hexagonal NbTe2 (space group P63/mmc), +2% biaxial strain in the (0001) plane, other dimensions held by DFT (LDA) => DOS near EF (about ±0.4 eV) 0.695 states/eV per atom